Calculated properties

## Ga4In10Se21 (P31c, trigonal)
r2SCAN+rVV10 results
volume: 27.2 Å³/atom

## Al4Tc5Ge6 (I4, tetragonal)
r²SCAN results
bulk modulus: 186 GPa

## V4Au3AgO16 (P-1, triclinic)
r²SCAN results
volume: 15.4 Å³/atom

## Ba2O(O2) (Pbcn)
r²SCAN results
density: 5.66 g/cm³
energy above competing phases: 74 meV/atom
cohesive energy: 4.80 eV/atom

## Bi3SbS6 (P21/m, monoclinic)
r2SCAN+rVV10 results
shear modulus: 11.6 GPa
Young's modulus: 31.2 GPa

## Ta2Co3Te10 (C2/m, monoclinic), (001) facet, NSP calculation
r2SCAN+rVV10 results
work function: 4.68 eV

## RbBaPbF5 (Cc)
r2SCAN+U results
formation energy: -3.20 eV/atom

## Np2Te3 (Pnma)
r2SCAN+rVV10 results
formation energy: -1.39 eV/atom

## In3SbSe6 (C2/m, monoclinic)
HSE06 with spin-orbit coupling results
excess of the least direct gap over the band gap by HSE06 with spin-orbit coupling: 0.55 eV
narrowing of HSE06's band gap by spin-orbit coupling: 0.03 eV

## AlFe6Te3 (Cmcm, orthorhombic)
r²SCAN results
formation energy: 0.10 eV/atom

## Au2LuCsSb2 (P63/mmc, hexagonal)
r²SCAN results
bulk modulus: 44 GPa

## wurtzite ZnS (P63mc)
the study of doping limits (r2SCAN, against HSE06's band edges) results
p-type doping limit above the valence-band top: -0.44 eV
n-type doping limit below the conduction-band bottom: 0.20 eV

## CuBF6 (C2/m, monoclinic), (001) facet
r2SCAN+rVV10 results
semilocal ionisation energy: 10.93 eV
semilocal electron affinity: 9.69 eV

## LaBi2Cu3O3Se3 (Pmmn), interstitial H
the study of a defect (r2SCAN, against HSE06's band edges) results
defect's formation energy in mid-gap, under the growth that favours it: 1.75 eV

## AuBa3O4 (I4/mmm, tetragonal), neutral O vacancy defect
r2SCAN+rVV10 results
change of the net moment by a vacancy: 0.00 μB

## BeCu8Pt16Lu7 (Cm, monoclinic)
r²SCAN results
bulk modulus: 152 GPa